Calculated properties

[r²SCAN+rVV10] Ru(10-10) bearing 1.1 terrace Cl per nm², etch step *RuCl2 + *Cl → RuCl3(g) (the Ru is an adatom, and takes Cl from the terrace), in-plane supercell area: 0.92 nm2 (remark: its electronic state is in doubt; r2SCAN+rVV10's magnetism here may be an artefact): Bader atomic charge of the reacting chlorine atom in the transition-state structure = -0.51 e